r2SCAN+rVV10 on rescaled r2SCAN geometries gives interstitial F in Mo3Si (space group Pm-3n) (most stable site, F taken from HF with release of H2) (remark: not checked against measurements) a solution energy E_sol excluding zero-point energy of 4.74 eV and an E_sol incl. r2SCAN ZPE of 4.70 eV.
rev-vdW-DF2 on r2SCAN+rVV10 geometries gives one Xe atom in PSG with a 1:8 P:Si atomic ratio (modeled as Si₃₂P₄O₇₄) (at one cell's lowest site, centred 3.25 Å from the nearest atom of the undisturbed glass, closest contact Xe to O 3.32 Å) (remark: not checked against measurements; the glass is a bond-switching model) a dissolution energy (referenced to the free gas, negative if favorable) of -0.28 eV.
r2SCAN meta-GGA gives Si replacing N in molybdenum mononitride (space group Pnma) (remark: not checked against measurements; the perfect host can distort, which makes this less sure) a defect formation energy of dissolved Si, chemical potentials set by bulk Si and N₂ of 4.40 eV.
r2SCAN meta-GGA gives Fe replacing Ti in titanium nitride (space group Fm3̄m) (remark: not checked against measurements) a solution energy of Fe relative to bulk Fe and bulk Ti of 3.66 eV.